layered hexagonal (held flat) Al0.67Sc0.33N with Y on 16.7% of the cation sites, clamped to the wurtzite phase's (0001) plane at -1% biaxial strain, one quasi-random Al24Sc16Y8N48 cell by LDA (remark: not checked against measurements) → energy difference from the wurtzite film, E − E_film(wurtzite) 167.7 meV per formula unit
diamond cubic elemental silicon [Fd-3m, #227], gallium–gold complex (Ga_Si–Au_Si), charge +1, spin 1/2, about Cs symmetry, nucleus: Si with 4 Si at 2.35 to 2.36 Å, 3.75 Å from the atom with the most spin, mean of 2 alike by HSE (remark: the isotropic part lacks core polarization) → ²⁹Si isotropic hyperfine coupling constant -14.3 MHz, anisotropic ²⁹Si hyperfine constant b (A∥ = a + 2b) -4.50 MHz
OH-terminated α-cristobalite SiO2(101) with 4.9 single Si-OH groups per nm², band of the Si-O stretch of OH bonded to Hf and Si (one mode per cell) at the reacting site before the step O-HfI3* + H2S → O-HfI2(SH)* + HI (earlier: HfI4 binds at O-H and loses I as HI), in-plane cell area of 1.6 nm² by r2SCAN+rVV10 → avg. bond length (stretching bonds) 1.679 angstrom, Cartesian interatomic force constant along the bond 18.0 eV/Å²
In-Ga-Zn oxide (amorphous, 2:1:3 metal atomic ratio), Zn atom (bonded to 4 O; 3.38 Å from the defect) at interstitial H (charge -1; as a hydroxyl; nearest metals Ga at 2.3 Å, Zn at 2.6 Å, Ga at 2.6 Å, In at 2.8 Å and In at 2.8 Å) by r²SCAN (remark: such values missed their lab check; a learned potential made the glass; metals trap two of the electrons, and in HSE06 such forms are almost never as stable as charge +1; includes a lasting rearrangement of the glass) → electric quadrupole interaction constant C_Q(⁶⁷Zn) 19.8 MHz, electric field gradient asymmetry parameter 0.59
Ga vacancy near the HfO2/GaAs(110) interface, in GaAs, 7.1 Å off interface 2, lower face (110) of GaAs against HfO2, bonded to 4 As by r²SCAN (remark: one site in one model; the same calculation in HSE06 missed its lab check) → U_eff = E(q+1) + E(q−1) − 2E(q) at q = -2 0.34 eV
MoC [P-6m2], Si on Mo's site, rich limits set by the pure elements or spontaneous vacancies, ignoring other compounds by optB86b-vdW on r2SCAN geometries (remark: not checked against measurements) → solution energy of Si under Mo-rich conditions, relative to bulk Si 4.01 eV, solution energy of Si under C-rich conditions, relative to bulk Si 3.56 eV
diamond-cubic Ge [Fd-3m], Bi on Ge's site next to interstitial F, in its lowest form at each charge by DD-r2SCAN → lowest eigenvalue of the elastic dipole tensor in charge state 0 (positive for lattice expansion) 11.0 eV, intermediate principal elastic dipole component, charge 0 (sign convention: positive = expansive) 11.0 eV, largest principal value of the elastic dipole tensor in charge state 0 (positive for lattice expansion) 12.2 eV
otherwise uncovered GaP(110), reaction CH3* + H* → CH4(g) (recombinative desorption) at two bonded surface atoms (Ga-CH3 and P-H), in-plane supercell area of 1.25 nm² by r2SCAN+rVV10 (remark: charges from the smooth valence density) → AIM charge of the reacting P atom in the transition structure -0.72 e, AIM charge of the reacting Ga atom in the transition structure 0.95 e, AIM charge of the reacting H atom in the transition structure 0.06 e, AIM charge of the reacting C atom in the transition structure -0.42 e
non-crystalline SiOₓ of composition x = 1.75 (Si40O70 cell), reaction Si-O + H2 → Si-H + H-O of one molecule with one Si-O bond, at a typical Si–O–Si linkage of 123°, breaking bond 1.61 Å, target Si bonded to 4 O, leaving O to 2 Si by rev-vdW-DF2 on r2SCAN+rVV10 geometries (remark: barely checked against measurements; the glass is a bond-switching model; probably about 0.2 eV too low, to judge by coupled cluster on molecules; the highest of 2 saddles) → energy of the transition state with respect to the separated reactants (free molecule and glass) 2.63 eV, activation energy relative to the molecule's lowest-energy state next to the bond 2.73 eV
inward N diffusion at Mo(100), N areal density 1.3 nm⁻², from the energetically preferred site in the top 2.15 Å to that 2.15–4.3 Å below the surface by rev-vdW-DF2 (remark: this method missed its lab check; run without spin, though it may be magnetic) → ZPE-uncorrected overall barrier 1.55 eV, ZPE correction to Ea -0.02 eV, frequency prefactor evaluated at 300 °C 6.7e+12 s⁻¹
the aqueous cleavage of the Si-P bond of SiF3-PH2 (a cluster model of phosphorus-doped silicon) by F⁻, 3 further explicit waters, etchant at 1 mol/L, associative path by r2SCAN-D4/SMD//B3LYP-D4 (remark: this method missed its lab check) → largest free energy barrier at 25 °C measured from the reactants or any preceding minimum 43.2 kJ mol⁻¹, log10(k_Eyring/s⁻¹) per bond at 25 °C with 1 mol/L etchant 5.2
C occupying one Si site near the interface between (1-100)-oriented 4H-SiC and its SiO2 overlayer, interface 1, depth 1.3 Å into a-SiO2, 4 oxygen neighbors by HISS (remark: one site in one model; shallow levels aren't counted) → stable charge state across the 4H-SiC band gap 0.00 e
baddeleyite-type hafnium(IV) oxide, vacancy–tungsten complex (Vac_Hf–W_Hf), charge -1, spin 1/2, about C1 symmetry, nucleus: W with 7 O at 1.75 to 2.30 Å, part of the defect, 3.67 Å from the atom with the most spin by r2SCAN on HSE06 geometries (remark: transition-metal guests' couplings missed their lab check; this charge is never the stable one; the isotropic part lacks core polarization; in a test radical the isotropic part was over 25% off the all-electron value) → anisotropic ¹⁸³W hyperfine coupling constant b (A∥ = a + 2b) -0.09 MHz
single interstitial Co atom in a-MgAl2O4, in charge state -1, EF = (E_VBM + E_CBM)/2, averaged over the most favourable site per cell by r²SCAN (remark: not checked against measurements; a learned potential made the glass) → E_sol (ref. bulk Co) 4.56 eV, dissolution energy with respect to a free Co atom -0.06 eV
Cl_O-substituted α-Ga2O3 (R-3c) at an Cl fraction of 1.04% on the O site, 6.5×10²⁰ cm⁻³, periodic dopants in charge state q = 0, undoped lattice parameters from r2SCAN, w/o SOC by TASK on r2SCAN geometries (remark: not checked against measurements) → ratio of free-electron concentration to dopant concentration 1
MFM capacitor at V = 0 (film: Pca21 Hf0.5Zr0.5O2 (001), both electrodes: W (110)), 8 cation planes thick, ordered alloy, bcc W strained to fit the film, single domain, polarization counted from cubic fluorite, with Ge in place of all the outermost cations at its top interface, polarized toward the top interface, at the interface that the polarization points away from by r2SCAN+rVV10 (remark: not checked against measurements; an interface reacted) → interfacial Hf–W contact density (Hf in the film, W in the electrode) 15.1 per nm², shortest distance from a film hafnium atom to an electrode tungsten atom 2.94 angstrom, mean interfacial bond length between film Hf and electrode W 3.51 angstrom
W at the Σ11 (332)[1-10] symmetric tilt grain boundary in fcc Cu, on Cu sites, solute coverage 3.34 atoms/nm² by r²SCAN → shortest tungsten-tungsten distance 2.53 angstrom, nearest-neighbor W-Cu distance (shortest) 2.62 angstrom, Bader-analysis charge state of the tungsten solute (negative = electrons gained) 0.43 e, segregation-induced normal expansion of the grain boundary, relative to the undecorated boundary 0.07 angstrom
reaction HCOOH* → HCO* + OH* on Ru(0001) precovered with 1.9 chd per nm², 1.59 nm² cell, chd: 1,3-cyclohexadiene by harmonic transition-state theory on RPBE//rev-vdW-DF2 → log10 of the forward rate coefficient in s⁻¹ at 200 °C 7.0, log10 of the forward rate coefficient in s⁻¹ at 300 °C 8.0, log10 of the forward rate coefficient in s⁻¹ at 400 °C 8.6
ordered Ga0.125Al0.875N [Cm, #8], lead at the gallium position, ordered alloy by r2SCAN with HSE06 band edges (remark: spin-orbit coupling matters here, and is left out; the host's gap may be too narrow; this method missed its lab check) → (+1/0) charge transition level above the VBM 3.42 eV, (+1/0) charge transition level below the CBM 1.81 eV, (0/-1) charge transition level above the VBM 3.74 eV, (0/-1) charge transition level below the CBM 1.49 eV
hydroxyl-covered (0001) face of alpha-Al2O3 bearing 15.3 bridged OH groups per square nanometre, surface O atom (bonded to H and 2 Al, and to Si of the adsorbate; level with the adsorbate-free surface's top heavy atom) beside the adsorbed product of the step O-H* + O-SiCl3* → (O)2SiCl2* + HCl (earlier: SiCl4 binds at O-H and loses Cl as HCl), θ = 0.73 nm⁻² by r2SCAN on r2SCAN+rVV10 geometries (remark: the product may have lower forms) → ground-state partial charge on O from Bader analysis -1.50 e, net Bader charge of the core-ionized oxygen atom, core-hole charge included -1.00 e
GaN(10-10) with coadsorbed NH2 (one on each surface Ga) and H (one on each surface N), etch step *NH + HBr(g) → Br (held as an anion, near the surface but with no covalent bond to it) + *NH-H (HBr splitting its H-Br bond), simulation cell of 0.99 nm² by r2SCAN+rVV10 (remark: the saddle covers only a later part of the step; the saddle may be that of another motion) → change in the slab's outward dipole per simulation cell on going from the unreacted surface to the saddle point -0.69 e Å
tetragonal (P42/nmc) Hf0.5Zr0.5O2 with La on 3.12% of the cation sites and P on 3.12% of the cation sites, stress-free, one quasi-random Hf15Zr15LaPO64 cell by HSE (remark: not checked against measurements; the tetragonal cell is distorted, and is tetragonal only on average) → tr(ε∞)/3 4.50
Si dangling bond with O_3 back-bonding and an added F, near the SiO2-on-Si(110) interface of model 2, 3.5 Å deep in a-SiO2, measured from interface 1 by r²SCAN (remark: one site in one model; shallow levels aren't counted; a lower structure may be missing) → q for all EF within the Si band gap 0.00 e
bare W(110) slab, O atom (in C4H10AlO; bonded to C and Al, and to W of the surface) of the adsorbed product of the step AlMe2(OiPr) → AlMe(OiPr)* + Me*, θ = 0.88 nm⁻² by r2SCAN on r2SCAN+rVV10 geometries (remark: the product may have lower forms) → ground-state partial charge on O from Bader analysis -1.36 e, net Bader charge of the core-ionized oxygen atom, core-hole charge included -0.84 e, number of electrons gained by the adsorbate on core-hole formation from Bader analysis, which overestimates the charge transfer 0.68